Simulation summary

Crystal  Case  Theory  Remark  Imaginary frequency along the reaction coordinate with the sheet fixed [cm^-1]
one He atom on free-standing monolayer 1H-WS2 with one S vacancy in the upper face  at the transition state for passing through  r2SCAN+rVV10  within the noise  72
one N2 molecule on free-standing graphene with a six-atom hole (one ring) whose 6 rim atoms are replaced by N  at the transition state for passing through  r2SCAN+rVV10  within the noise  93
single HF molecule interacting with a perfect freestanding hexagonal SiO₂ bilayer  TS geometry for crossing the membrane  r2SCAN+rVV10  within the noise  89
one Ne atom on free-standing monolayer h-BN with a four-atom hole (one N and its three neighbours) whose 6 rim atoms are replaced by O  TS geometry for crossing the membrane  r2SCAN+rVV10  within the noise  95
one H2O molecule on free-standing monolayer h-BN with a ten-atom hole (two fused rings) whose 8 rim atoms each carry one H  permeation TS, relaxed defect asymmetric about the sheet plane, one side designated upper  r2SCAN+rVV10  the molecule can also react with the sheet; within the noise  98